r2SCAN+rVV10 gives Se₂Te [Cmmm] a mean Bader basin volume (Te) of 35.2 Å³ and a mean Bader basin volume (Se) of 28.7 Å³.

r2SCAN+rVV10 predicts that AsGa [P4₂/mnm] has a mean Bader basin volume (Ga) of 17.1 Å³ and a mean Bader basin volume (As) of 30.4 Å³.

r2SCAN gives Mg₁₅V [P6̄m2] a mean Bader basin volume (Mg) of 17.7 Å³ and a mean Bader basin volume (V) of 68.4 Å³.

r2SCAN gives LaMg₂Sc [P4/mmm] a mean Bader basin volume (La) of 32.2 Å³, a mean Bader basin volume (Sc) of 19.9 Å³ and a mean Bader basin volume (Mg) of 28.4 Å³.

r2SCAN predicts that BaAgAu2In [I-4m2] has a mean Bader basin volume (Ba) of 26.4 Å³, a mean Bader basin volume (Ag) of 22.0 Å³, a mean Bader basin volume (Au) of 27.6 Å³ and a mean Bader basin volume (In) of 22.3 Å³.

r2SCAN+rVV10 gives RbTl2Br4 [P2/m] a mean Bader basin volume (Rb) of 29.0 Å³, a mean Bader basin volume (Tl) of 29.5 Å³ and a mean Bader basin volume (Br) of 40.6 Å³.

r2SCAN predicts that La₅Pd₂Sn [I4/mcm] has a mean Bader basin volume (La) of 27.1 Å³, a mean Bader basin volume (Pd) of 30.5 Å³ and a mean Bader basin volume (Sn) of 42.9 Å³.

r2SCAN+U gives MnMoO₆Ti [P4₂nm] a mean Bader basin volume (Mn) of 7.9 Å³, a mean Bader basin volume (Ti) of 6.8 Å³, a mean Bader basin volume (Mo) of 9.2 Å³ and a mean Bader basin volume (O) of 12.0 Å³.

r2SCAN predicts that AgIn₃Y [I4mm] has a mean Bader basin volume (Y) of 19.6 Å³, a mean Bader basin volume (Ag) of 24.7 Å³ and a mean Bader basin volume (In) of 25.7 Å³.

r2SCAN predicts that AgGe₃Pd₄Sr₂ [P4̄m2] has a mean Bader basin volume (Sr) of 18.3 Å³, a mean Bader basin volume (Pd) of 21.7 Å³, a mean Bader basin volume (Ag) of 19.9 Å³ and a mean Bader basin volume (Ge) of 19.3 Å³.

r2SCAN predicts that Y2FeGa8 [P4/mmm] has a mean Bader basin volume (Y) of 15.0 Å³, a mean Bader basin volume (Fe) of 13.7 Å³ and a mean Bader basin volume (Ga) of 19.3 Å³.

r2SCAN predicts that Ti7Zn [I4/mmm] has a mean Bader basin volume (Ti) of 16.0 Å³ and a mean Bader basin volume (Zn) of 22.3 Å³.

r2SCAN predicts that SrLa2ThN4 [Fmm2] has a mean Bader basin volume (Sr) of 17.2 Å³, a mean Bader basin volume (La) of 20.2 Å³, a mean Bader basin volume (Th) of 20.1 Å³ and a mean Bader basin volume (N) of 17.6 Å³.

r2SCAN+rVV10 gives InZr4Se8 [R-3m] a mean Bader basin volume (In) of 24.6 Å³, a mean Bader basin volume (Zr) of 13.6 Å³ and a mean Bader basin volume (Se) of 34.2 Å³.

r2SCAN gives GaLaPtY [Amm2] a mean Bader basin volume (La) of 23.9 Å³, a mean Bader basin volume (Y) of 17.7 Å³, a mean Bader basin volume (Pt) of 32.2 Å³ and a mean Bader basin volume (Ga) of 25.8 Å³.

r2SCAN predicts that AgPd₂ [C2/m] has a mean Bader basin volume (Pd) of 15.8 Å³ and a mean Bader basin volume (Ag) of 15.4 Å³.

r2SCAN predicts that Mg₂Zn₃Zr [P4/mmm] has a mean Bader basin volume (Mg) of 6.3 Å³, a mean Bader basin volume (Zr) of 17.2 Å³ and a mean Bader basin volume (Zn) of 25.1 Å³.

r2SCAN predicts that IrNiRuTa [Pmmm] has a mean Bader basin volume (Ta) of 11.8 Å³, a mean Bader basin volume (Ni) of 11.1 Å³, a mean Bader basin volume (Ru) of 14.9 Å³ and a mean Bader basin volume (Ir) of 17.5 Å³.

r2SCAN gives Ga₈RuY₂ [P4/mmm] a mean Bader basin volume (Y) of 15.1 Å³, a mean Bader basin volume (Ru) of 19.6 Å³ and a mean Bader basin volume (Ga) of 19.1 Å³.

r2SCAN gives PdSi₂Sr [Cmcm] a mean Bader basin volume (Sr) of 17.9 Å³, a mean Bader basin volume (Pd) of 21.9 Å³ and a mean Bader basin volume (Si) of 20.3 Å³.

r2SCAN gives BaF₆ScTl [P312] a mean Bader basin volume (Tl) of 30.3 Å³, a mean Bader basin volume (Ba) of 27.4 Å³, a mean Bader basin volume (Sc) of 8.2 Å³ and a mean Bader basin volume (F) of 17.4 Å³.

r2SCAN+rVV10 predicts that Bi₄Mg₂Sr₃ [C2/m] has a mean Bader basin volume (Sr) of 21.9 Å³, a mean Bader basin volume (Mg) of 8.6 Å³ and a mean Bader basin volume (Bi) of 53.9 Å³.

r2SCAN predicts that B₂GaRh₅Zr₂ [P4/mbm] has a mean Bader basin volume (Zr) of 12.4 Å³, a mean Bader basin volume (Rh) of 16.3 Å³, a mean Bader basin volume (Ga) of 12.5 Å³ and a mean Bader basin volume (B) of 7.8 Å³.

r2SCAN gives Ni₂SY₆ [P2₁/c] a mean Bader basin volume (Y) of 22.2 Å³, a mean Bader basin volume (Ni) of 34.8 Å³ and a mean Bader basin volume (S) of 25.8 Å³.

r2SCAN+U predicts that FeO₄Y [I4₁/amd] has a mean Bader basin volume (Y) of 11.8 Å³, a mean Bader basin volume (Fe) of 8.4 Å³ and a mean Bader basin volume (O) of 14.7 Å³.

r2SCAN gives Cu₂Gd₂O₂SSe [P4mm] a mean Bader basin volume (Gd) of 15.3 Å³, a mean Bader basin volume (Cu) of 12.8 Å³, a mean Bader basin volume (O) of 12.2 Å³, a mean Bader basin volume (Se) of 26.1 Å³ and a mean Bader basin volume (S) of 22.0 Å³.

r2SCAN predicts that Ca₇N₉Si₂Ta [P2₁/m] has a mean Bader basin volume (Ca) of 12.5 Å³, a mean Bader basin volume (Ta) of 11.9 Å³, a mean Bader basin volume (Si) of 3.4 Å³ and a mean Bader basin volume (N) of 17.8 Å³.

r2SCAN gives AgLa₂Mg₆ [C2/m] a mean Bader basin volume (La) of 31.0 Å³, a mean Bader basin volume (Mg) of 19.8 Å³ and a mean Bader basin volume (Ag) of 47.9 Å³.

r2SCAN gives Ni₄Sn₁₂Y [Im3̄] a mean Bader basin volume (Y) of 18.6 Å³, a mean Bader basin volume (Ni) of 15.4 Å³ and a mean Bader basin volume (Sn) of 25.2 Å³.

r2SCAN predicts that Ir₂TaV₅ [P4̄m2] has a mean Bader basin volume (Ta) of 14.3 Å³, a mean Bader basin volume (V) of 10.6 Å³ and a mean Bader basin volume (Ir) of 22.8 Å³.

r2SCAN gives Ba₃Br₂O₅W [Cmcm] a mean Bader basin volume (Ba) of 25.9 Å³, a mean Bader basin volume (W) of 10.1 Å³, a mean Bader basin volume (O) of 16.0 Å³ and a mean Bader basin volume (Br) of 37.9 Å³.

r2SCAN+rVV10 predicts that C17H18N2O [P-1] has a mean Bader basin volume (C) of 10.5 Å³, a mean Bader basin volume (H) of 6.2 Å³, a mean Bader basin volume (O) of 17.6 Å³ and a mean Bader basin volume (N) of 10.6 Å³.